First-principles data

Within r2SCAN meta-GGA, Zr substituting for Sc (next to 5 As and 1 Te) in Sc4As3Te [Cmmm] (1 in 16) is found to have a substitution energy of 0.77 eV. Within r²SCAN+rVV10, Pb on the Bi site (Pb_{Bi}) (site 1 of 2) in rhombohedral BaBiO3 [R-3] (1 in 6) is found to have a substitution energy of 0.45 eV. Within TM, Mg on the In site (Mg_{In}) in InFeB2O6 [R-3] (1 in 7) (remark: not the ground state; doubtful: it includes the strain energy of another functional's geometry) is found to have a substitution energy of -2.59 eV. Within DFT (PBEsol), Ba on the Sc site (Ba_{Sc}) in AlB2-type ScB2 (1 in 8) is found to have a substitution energy of 7.15 eV. Within HSE06 hybrid DFT, Hg on the Au site (Hg_{Au}) in Mg2AuGa2 [C2/m] (1 in 6) (remark: doubtful: it includes the strain energy of another functional's geometry) is found to have a substitution energy of 0.96 eV. Within DFT (PBEsol), Si on the Ga site (Si_{Ga}) in ordered In0.4Ga0.4Al0.2Sb [I-4m2] (1 in 6) (remark: doubtful) is found to have a substitution energy of 1.20 eV. Ni on the Cu site (Ni_{Cu}) (site 1 of 3) in Cu5In [Cmmm] (1 in 30) was studied in DFT-LDA, where its substitution energy equals -0.21 eV. O on the N site (O_{N}) in InGaNAs [Pmc2_1] (1 in 8) was studied in MACE-MPA-0+D3(BJ) (machine-learned potential), where its substitution energy equals -2.54 eV. Cr on the Ge site (Cr_{Ge}) in kesterite-type Cu2ZnGeTe4 (1 in 4) was studied in PET-OMat-S (machine-learned potential), where its substitution energy equals 0.58 eV. Within N12, Al on the Mn site (Al_{Mn}) in Mg3MnO4 [Cmmm] (1 in 8) (remark: doubtful: it includes the strain energy of another functional's geometry) is found to have a substitution energy of -1.80 eV. Within HSE06 hybrid DFT, Bi on the Sb site (Bi_{Sb}) in Pd6SiSb2 [P31m] (1 in 12) is found to have a substitution energy of 0.52 eV. Within HSE06 hybrid DFT, Sb on the S site (Sb_{S}) (site 2 of 3) in wurtz-stannite Cu2MnSiS4 (1 in 16) is found to have a substitution energy of 3.05 eV. Within r²SCAN-L, Hg on the Zn site (Hg_{Zn}) (4-fold site) in Ca2Zn3GaGe4 [C222] (1 in 9) (remark: doubtful: it includes the strain energy of another functional's geometry) is found to have a substitution energy of 0.67 eV. Al substituting for Sn (next to 6 Pd and 3 Pt) in PdPtSn [P-62m] (1 in 9) was studied in HSE06 hybrid DFT (remark: doubtful: it includes the strain energy of another functional's geometry), where its substitution energy equals -0.82 eV. Ge on the S site (Ge_{S}) (site 1 of 2) in 4H-ZnS [P6_3mc] (1 in 16) was studied in HSE06 hybrid DFT (remark: doubtful: it includes the strain energy of another functional's geometry), where its substitution energy equals 4.69 eV. N on the O site (N_{O}) (6-fold site) in Ca6TaO8 [I4/mmm] (1 in 16) was studied in r2SCAN meta-GGA, where its substitution energy equals 2.72 eV. Zn substituting for In (next to 1 In and 11 Pd) in Pd13In3 [Amm2] (1 in 6) was studied in HSE06 hybrid DFT, where its substitution energy equals 0.67 eV. Within PET-OMAD-S (machine-learned potential), Cd on the Al site (Cd_{Al}) in CuAlSTe [I2_12_12_1] (1 in 8) is found to have a substitution energy of 0.77 eV. Te on the S site (Te_{S}) in 2H-TaS2 (1 in 16) was studied in rVV10 (remark: doubtful: the cells may differ in a second way, such as a distortion that only some of them made, so their differences needn't come from the stated change), where its substitution energy equals 1.42 eV. Within r²SCAN+SOC, Si on the Al site (Si_{Al}) in CoAl2 [P4/mmm] (1 in 16) (remark: doubtful: it includes the strain energy of another functional's geometry) is found to have a substitution energy of 0.25 eV. Within r²SCAN+SOC, In substituting for Si in RuNi3Si8 [Fmmm] (1 in 16) (remark: doubtful: it includes the strain energy of another functional's geometry) is found to have a substitution energy of 1.25 eV. Nb substituting for Ta in M-type GdTaO4 [C2/c] (1 in 4) was studied in HSE06 hybrid DFT, where its substitution energy equals 0.55 eV. Hg on the Cd site (Hg_{Cd}) (next to 4 S) in ordered Cd0.25Zn0.75S0.75Se0.25 [P3m1] (1 in 8) was studied in DFT-LDA, where its substitution energy equals 0.79 eV. Within DFT (PBEsol), As on the Nb site (As_{Nb}) in WC-type NbN (1 in 18) is found to have a substitution energy of 4.78 eV.